First-principles data

Crystal, Space group, Case, Method, Remark, Result
ScSnTe(100) surface, P4/nmm, slab thickness = 10.1 Å, hybrid DFT (HSE06), -, mean density of states in a window of roughly ±0.2 eV centred on EF 0.443 states/eV per atom
TaMoSe4, Cm, -, HSE12s+SOC, -, calculated electronic band gap 0.00 eV
CoNiB, Fdd2, "Ga substituting for Co, 1 in 8", r2SCAN+rVV10, doubtful: it includes the strain energy of another functional's geometry, substitution energy E_sub 0.53 eV
VNbO4(100) surface, Cmm2, slab thickness = 9.9 Å, hybrid DFT (HSE06), -, net spin moment 0.23 Bohr magnetons per atom
Ti6CoCu5, C2/m, -, EAM (force field), -, incompressibility 117 GPa
In5ScN6, Pmm2, -, BLYP, -, calculated electronic band gap 0.50 eV
CdSn3Se4, P4/mmm, "(110) surface, 11.8 Å film", hybrid DFT (HSE06), -, conduction band minimum below the vacuum level 3.77 eV
HfGaS, P4/nmm, "neutral sulfur self-interstitial (S_i), supercell size: 48 atoms", N12, -, mean density of states in a window of roughly ±0.4 eV centred on EF 0.274 states/eV per atom
Hf2Zr3TiIn2, Fmmm, -, DFT (PBEsol), -, mean density of states in a window of roughly ±0.4 eV centred on EF 0.962 states/eV per atom; ΔE_mix vs. P4/mmm HfTi2In and P4/mmm HfZr2In 12.99 meV per atom
Hf5TaRu6, Immm, "(001) surface, 20.3 Å film", PET-MAD-S 1.6 (machine-learned potential), -, γ_surf 2.33 J/m²
Ta3NbW8, P3m1, "neutral tungsten vacancy (VW) (site 1 of 8), supercell size: 36 atoms", DFT (PBEsol), -, mean density of states in a window of roughly ±0.4 eV centred on EF 0.577 states/eV per atom
Mg2Co3Ga(10-10) surface, P63/mmc, slab thickness = 12.6 Å, DFT (r2SCAN), -, calculated electronic band gap 0.00 eV